1. monoclinic La₂O₆ScY in P2₁/c, #14, at a temperature of 600 K: r²SCAN median heat-carrier MFP 15 nm, thermal-conductivity-weighted median phonon group velocity 3.0 km s⁻¹, τ_median of heat-conducting phonons 4.2 ps
2. rhombohedral CoCO₃ (cobalt carbonate) in R3̄c, #167, at a temperature of 600 K: r²SCAN+U median heat-carrier MFP 8.2 nm, thermal-conductivity-weighted median phonon group velocity 3.6 km s⁻¹, τ_median of heat-conducting phonons 2.1 ps
3. orthorhombic F₂HMn₂O₃P in Pnma, #62, at a temperature of 600 K: r²SCAN+U median heat-carrier MFP 9.9 nm, thermal-conductivity-weighted median phonon group velocity 2.7 km s⁻¹, τ_median of heat-conducting phonons 3.5 ps
4. trigonal Hf₂SSe₃ in P3̄m1, #164, at a temperature of 300 K: r²SCAN+rVV10 median heat-carrier MFP 99 nm, thermal-conductivity-weighted median phonon group velocity 2.6 km s⁻¹, τ_median of heat-conducting phonons 35 ps